SrCa₂Ir (Cmcm, #63) was studied in mBEEF, where its calculated E_gap equals 0.00 eV.